| Compound | Case | Theory | Remark | Result |
|---|---|---|---|---|
| bare TiN(100) | reaction Ru(EtCp)(dmpd) → Ru(EtCp)* + dmpd* (Ru(EtCp)(dmpd) = (2,4-dimethylpentadienyl)(ethylcyclopentadienyl)ruthenium) at a full inhibitor layer of pyridine (bound by pyridine → C5H4N* + ½ H2; 4.5 per nm²), less one molecule per cell,, 1.78 nm² cell, gas at 10 Pa | transition-state theory on rev-vdW-DF2//r²SCAN+rVV10 | not checked against measurements; a structure isn't fully relaxed; from a constrained structure, not a true saddle; its electronic state is in doubt; the final products' energy is unknown; with estimated vibrations | log10 of net reaction events per site per second at 150 °C, disregarding competing reactions -82.1; log10 of net reaction events per site per second at 250 °C, disregarding competing reactions -66.7; log10 of net reaction events per site per second at 350 °C, disregarding competing reactions -56.2 |
| clean W(110) | reaction [C5H4N]* + Mo(NtBu)2(NMe2)2 → NMe2* + [C5H4N]Mo(NtBu)2(NMe2)* (Mo(NtBu)2(NMe2)2 = bis(tert-butylimido)bis(dimethylamido)molybdenum) at a full inhibitor layer of pyridine (bound by pyridine → C5H4N* + ½ H2; 4.7 per nm²), 1.48 nm² periodic slab, gas held at 10 Pa | transition-state theory on optB88-vdW//r²SCAN+rVV10 | not checked against measurements; from a constrained structure, not a true saddle; the final products' energy is unknown; with estimated vibrations | log10 of net reaction events per site per second at 150 °C, disregarding competing reactions -66.0; log10 of net reaction events per site per second at 250 °C, disregarding competing reactions -54.7; log10 of net reaction events per site per second at 350 °C, disregarding competing reactions -46.9 |
| a-Al2O3 (7.2 OH/nm²) | reaction C8H17S* → C8H16 + SH* at a full inhibitor layer of 1-octanethiol (bound by OctSH + OH* → C8H17S* + H2O; 4.5 per nm²), supercell area of 1.11 nm² | transition-state theory on rev-vdW-DF2//r²SCAN+rVV10 | r2SCAN+rVV10 missed its lab check on layers' densities and losses; one patch of a glass that a learned potential made; the loss may only thin the layer; the slab has a lower form; with estimated vibrations | log10 of net reaction events per site per second at 150 °C, disregarding competing reactions -11.2; log10 of net reaction events per site per second at 250 °C, disregarding competing reactions -6.4; log10 of net reaction events per site per second at 350 °C, disregarding competing reactions -3.2; log10 of net reaction events per site per second at 450 °C, disregarding competing reactions -0.9 |
| amorphous SiO2 with 4.1 OH per nm² | reaction Si(nBu)(OH)3 → C4H11O3Si* + H* (by O-H scission, opening one of the surface's Si-O bonds; Si(nBu)(OH)3 = butyltrihydroxysilane), 1.45 nm² cell, gas at 10 Pa | transition-state theory on ωB97M-V//r²SCAN+rVV10 | r2SCAN+rVV10 missed its lab check on sticking probabilities; one patch of a glass that a learned potential made; the product can fall back, so it assumes a further step that takes 1 s; the slab has a lower form | log10 of net reaction events per site per second at 150 °C, disregarding competing reactions 1.9; log10 of net reaction events per site per second at 250 °C, disregarding competing reactions 0.2; log10 of net reaction events per site per second at 350 °C, disregarding competing reactions -2.4; log10 of net reaction events per site per second at 450 °C, disregarding competing reactions -4.2 |
| bare Ru(0001) | reaction Hf(NEtMe)4 → C12H31HfN4* + H* (by C-H scission; Hf(NEtMe)4 = tetrakis(ethylmethylamido)hafnium) at a full inhibitor layer of ethanol (bound by EtOH → C2H5O* + ½ H2; 5.7 per nm²), 1.57 nm² cell, gas at 10 Pa | transition-state theory on r²SCAN+rVV10 | not checked against measurements; a product has no bond to the surface, and might desorb; an unconfirmed saddle; assumes that the H is carried off; the inhibitors move aside, over an unknown barrier; with estimated vibrations | log10 of net reaction events per site per second at 150 °C, disregarding competing reactions -18.0; log10 of net reaction events per site per second at 250 °C, disregarding competing reactions -15.9; log10 of net reaction events per site per second at 350 °C, disregarding competing reactions -14.4 |
| amorphous Si3N4 film surface with NH2 and NH site densities of 4.3 and 4.3 nm⁻², respectively | reaction N-H* + HfCl4 → N-HfCl3* + HCl at a full inhibitor layer of dichlorodimethylsilane (bound by SiMe2Cl2 + H* → SiC2H6Cl* + HCl; 2.6 per nm²), less one molecule per cell,, 1.16 nm² periodic slab, gas held at 10 Pa | transition-state theory on r²SCAN+rVV10 | not checked against measurements; from a constrained structure, not a true saddle; its edge-sharing tetrahedra may be unusually reactive; one patch of a glass that a learned potential made; the products lie above the transition state; the slab has a lower form; with estimated vibrations | log10 of net reaction events per site per second at 150 °C, disregarding competing reactions -2.0; log10 of net reaction events per site per second at 250 °C, disregarding competing reactions 1.4; log10 of net reaction events per site per second at 350 °C, disregarding competing reactions 2.4 |
| a-HfO2 (6.7 OH/nm²) | reaction [C6H6N]* + HfCl4 → Cl* + [C6H6N]HfCl3 at a full inhibitor layer of aniline (bound by aniline + OH* → C6H6N* + H2O; 4.2 per nm²), less one molecule per cell,, 1.19 nm² periodic slab, gas held at 10 Pa | transition-state theory on r²SCAN+rVV10 | not checked against measurements; from a constrained structure, not a true saddle; one patch of a glass that a learned potential made; the products lie above the transition state; with estimated vibrations | log10 of net reaction events per site per second at 150 °C, disregarding competing reactions -0.9; log10 of net reaction events per site per second at 250 °C, disregarding competing reactions -1.1; log10 of net reaction events per site per second at 350 °C, disregarding competing reactions -1.1 |
| clean Cu(111) | reaction AlMe2(OiPr) → AlMe(OiPr)* + Me* (AlMe2(OiPr) = isopropoxodimethylaluminium), 0.88 nm² periodic slab, gas held at 10 Pa | transition-state theory on optB88-vdW//r²SCAN+rVV10 | r2SCAN+rVV10 missed its lab check on sticking probabilities; the product can fall back, so it assumes a further step that takes 1 s | log10 of net reaction events per site per second at 150 °C, disregarding competing reactions -4.0; log10 of net reaction events per site per second at 250 °C, disregarding competing reactions -5.3; log10 of net reaction events per site per second at 350 °C, disregarding competing reactions -6.8; log10 of net reaction events per site per second at 450 °C, disregarding competing reactions -7.8 |
| hydroxylated m-ZrO2(-111) with 4.5 bridging OH/nm² | reaction O-H* + Hf(NEtMe)4 → O-Hf(NEtMe)3* + HNEtMe (Hf(NEtMe)4 = tetrakis(ethylmethylamido)hafnium), 1.33 nm² periodic slab, gas held at 10 Pa | transition-state theory on optB88-vdW//r²SCAN+rVV10 | r2SCAN+rVV10 missed its lab check on sticking probabilities; includes a rearrangement of the surface; with estimated vibrations | log10 of net reaction events per site per second at 150 °C, disregarding competing reactions 4.1; log10 of net reaction events per site per second at 250 °C, disregarding competing reactions 4.1; log10 of net reaction events per site per second at 350 °C, disregarding competing reactions 4.0; log10 of net reaction events per site per second at 450 °C, disregarding competing reactions 4.0 |
| clean Mo(110) | reaction GaCl3 → GaCl2* + Cl* at a full inhibitor layer of butanethiol (bound by BuSH → C4H9S* + ½ H2; 5.9 per nm²), 1.54 nm² periodic slab, gas held at 10 Pa | transition-state theory on optB88-vdW//r²SCAN+rVV10 | not checked against measurements; from a constrained structure, not a true saddle; other bonds change too; the inhibitors move aside, over an unknown barrier; the top may be a constrained point on the way into the layer; with estimated vibrations | log10 of net reaction events per site per second at 150 °C, disregarding competing reactions -15.5; log10 of net reaction events per site per second at 250 °C, disregarding competing reactions -12.6; log10 of net reaction events per site per second at 350 °C, disregarding competing reactions -10.6 |
| a-TiO2 (4.1 OH/nm²) | reaction C6H6N* + H2 → aniline + H* at a full inhibitor layer of aniline (bound by aniline + OH* → C6H6N* + H2O; 2.7 per nm²), 1.46 nm² periodic slab, gas held at 10 Pa | transition-state theory on HSE06-D3(BJ)//r²SCAN+rVV10 | r2SCAN+rVV10 missed its lab check on layers' densities and losses; one patch of a glass that a learned potential made | log10 of net reaction events per site per second at 150 °C, disregarding competing reactions -11.0; log10 of net reaction events per site per second at 250 °C, disregarding competing reactions -7.8; log10 of net reaction events per site per second at 350 °C, disregarding competing reactions -6.1; log10 of net reaction events per site per second at 450 °C, disregarding competing reactions -4.9 |